Computed values

| formula | space group | method | remark | effective mass of electrons [m_e] |
|---|---|---|---|---|
| Ag₂PuCl₆ | C2/m, #12 | HSE06 hybrid DFT | doubtful | 6.36 |